Computed values

## Hf5Te4 [I4/m], (110) surface, 7.5 Å film
GGA-PBEsol results
surface energy γ: 0.62 J/m²

## CsLaTe₂ (112̄0) [R3̄m, no. 166], 11.7 Å thin film
GAM results
remark: doubtful: it includes the strain energy of another functional's geometry
surface energy γ: 0.34 J/m²

## RhV (101) [P4/mmm, no. 123], 6.5 Å thin film
WC results
remark: doubtful: it includes the strain energy of another functional's geometry
surface energy γ: 2.60 J/m²

## Ga₂PtZr (001) [Pnma, no. 62], 19.7 Å thin film
r2SCAN meta-GGA results
surface energy γ: 1.91 J/m²

## AuLiS₂ (100) [C2/m, no. 12], 6.7 Å thin film
HSE06 hybrid DFT results
surface energy γ: 0.14 J/m²

## SbTeTi (100) [Immm, no. 71], 11.1 Å thin film
GGA-PBEsol results
surface energy γ: 1.17 J/m²

## hexagonal Laves phase V₂Zr (101̄0), 8.9 Å thin film
HSE12s results
remark: doubtful: it includes the strain energy of another functional's geometry
surface energy γ: 1.87 J/m²

## AuGe₂In₃Sr₃ (101̄0) [P6̄2m, no. 189], 13.0 Å thin film
GGA-PBEsol results
surface energy γ: 0.80 J/m²

## Ag₂BaGa₄Pd (101̄0) [R3̄m, no. 166], 6.3 Å thin film
r²SCAN+D3(BJ)-ATM results
surface energy γ: 0.96 J/m²

## Au3InSb2 [I4/mmm], (110) surface, 8.4 Å film
r2SCAN meta-GGA results
surface energy γ: 0.41 J/m²

## half-Heusler AsHfRh (110), 10.6 Å thin film
PET-MAD-S 1.6 (machine-learned potential) results
surface energy γ: 1.90 J/m²

## manganese (Mn) [Pm3̄n, no. 223], (111) face, 5.4 Å thin film
GGA-PBEsol results
remark: doubtful
surface energy γ: 3.26 J/m²

## BaCu₄P₂ (101̄1) [R3̄m, no. 166], 6.9 Å thin film
PET-MAD-S 1.6 (machine-learned potential) results
remark: doubtful: the cells may differ in a second way, such as a distortion that only some of them made, so their differences needn't come from the stated change
surface energy γ: 0.84 J/m²

## CoPtNi2 [P4mm], (110) surface, 3.7 Å film
HSEsol results
remark: doubtful: it includes the strain energy of another functional's geometry
surface energy γ: 2.04 J/m²

## AgBaFS (100) [P4/nmm, no. 129], 12.6 Å thin film
BEEF-vdW results
remark: doubtful: it includes the strain energy of another functional's geometry
surface energy γ: 0.64 J/m²

## KNa₂P (110) [Fm3̄m, no. 225], 12.7 Å thin film
vdW-DF-cx results
remark: doubtful: it includes the strain energy of another functional's geometry
surface energy γ: 0.52 J/m²

## CoMo₂W₂ (010) [Cm, no. 8], 4.7 Å thin film
GGA-PBEsol results
surface energy γ: 3.39 J/m²

## Ag₄Cu₃ (001) [C2/m, no. 12], 22.6 Å thin film
r2SCAN meta-GGA results
surface energy γ: 1.06 J/m²

## Ni2AlP [P21/c], (001) surface, 7.8 Å film
DFT-LDA results
remark: doubtful: it includes the strain energy of another functional's geometry
surface energy γ: 2.35 J/m²

## Sc2S3 [R-3c], (10-10) surface, 5.5 Å film
HISS results
remark: doubtful: it includes the strain energy of another functional's geometry
surface energy γ: 0.93 J/m²

## Ba₂BiHgSb (100) [Cmc2₁, no. 36], 4.9 Å thin film
r2SCAN meta-GGA results
surface energy γ: 0.52 J/m²

## Pt4Ni5 [C2/m], (110) surface, 13.3 Å film
SevenNet-l3i5 (machine-learned potential) results
surface energy γ: 2.14 J/m²

## Al₄NiPtRu₂ (112̄0) [R3̄m, no. 166], 10.5 Å thin film
HSE03 results
remark: doubtful: it includes the strain energy of another functional's geometry
surface energy γ: 1.97 J/m²

## MoPAs [C2/m], (110) surface, 5.9 Å film
r²SCAN+SOC results
remark: doubtful: it includes the strain energy of another functional's geometry
surface energy γ: 1.29 J/m²

## RhTa₅ (010) [Cmmm, no. 65], 13.6 Å thin film
MS-PBEl results
remark: doubtful: it includes the strain energy of another functional's geometry
surface energy γ: 2.91 J/m²

## CuMgPdZr (110) [F4̄3m, no. 216], 6.8 Å thin film
GGA-PBEsol results
surface energy γ: 1.52 J/m²

## Al₆Sc₂Zr (101̄0) [P6/mmm, no. 191], 6.6 Å thin film
SG4 results
remark: doubtful: it includes the strain energy of another functional's geometry
surface energy γ: 1.51 J/m²

## Co₂MgNb (110) [Fm3̄m, no. 225], 8.4 Å thin film
SevenNet-0 (machine-learned potential) results
surface energy γ: 1.42 J/m²

## NbRh5 [Cmmm], (100) surface, 3.8 Å film
DFT-LDA results
remark: doubtful: it includes the strain energy of another functional's geometry
surface energy γ: 3.19 J/m²

## Cu₄S₄Zr (001) [I4̄2m, no. 121], 5.3 Å thin film
DFT-LDA results
remark: doubtful: it includes the strain energy of another functional's geometry
surface energy γ: 0.51 J/m²

## NiF3 [R-3], (11-20) surface, 9.6 Å film
vdW-DF results
remark: doubtful: it includes the strain energy of another functional's geometry
surface energy γ: 0.82 J/m²

## Mg₃S₂Se (100) [Immm, no. 71], 9.3 Å thin film
r2SCAN meta-GGA results
surface energy γ: 0.98 J/m²